{"compound": "PbSi5N8", "space_group": "R-3m", "system": "-1.5% biaxial strain in the (0001) plane", "method": "GFN1-xTB (tight binding)", "calculated smallest direct gap [eV]": 2.215}
{"compound": "AlAs₄Ga₃", "space_group": "Pmm2, #25", "method": "DFT (PBEsol)", "calculated smallest direct gap [eV]": 0.746, "measured": "Ga0.75Al0.25As (alloy, F-43m): band gap 1.81 eV (film, 300 K, direct, reflectivity)"}